Simulation summary

[DFT (r2SCAN)] TaSCl [R3m]: net magnetic moment = 0.00 μB/atom
[DFT (r2SCAN)] CoRuSb3As [C2/m]: formation energy = -0.20 eV/atom
[r²SCAN+U] NaCrO2(SO4) [Ama2, orthorhombic]: volume = 13.7 Å³/atom
[r²SCAN+U fit to orders, mean field] Cs2NiFeO4 [C2], transition: Néel: mean-field Néel temperature by the fit to orders = 1405 K
[r²SCAN+U] Ni3Si8O19 [P1]: density = 2.71 g/cm³, energy above competing phases = 91 meV/atom
[hybrid DFT (HSE06)] Sr2MnRuO6 [I4/m, tetragonal]: formation energy = -2.11 eV/atom
[DFT (r2SCAN)] spodumene (LiAlSi2O6): density = 3.17 g/cm³, energy above competing phases = 7 meV/atom, cohesive energy = 6.18 eV/atom; vs experimental value: density = 3.2 g/cm³ (α-spodumene)
[r²SCAN+rVV10] Lu6B14O21Cl18 [P1]: density = 3.42 g/cm³, energy above competing phases = 42 meV/atom, cohesive energy = 5.93 eV/atom
[r²SCAN+U] Mn4O7 [P-1]: density = 5.00 g/cm³
[DFT (r2SCAN)] LaTaOs4Ge3 [I4mm]: bulk modulus = 185 GPa
[DFT (r2SCAN)] Sr(OH)2·H2O [Pc]: electronic permittivity = 2.59
[G0W0 with the Bethe-Salpeter equation (from r²SCAN)] CsBr2 [I4/mmm, tetragonal]: calculated optical gap by G0W0 and the Bethe-Salpeter equation = 2.65 eV, energy of the lowest direct exciton by G0W0 and the Bethe-Salpeter equation = 2.70 eV, calculated binding energy of the exciton that the optical gap counts = 1.14 eV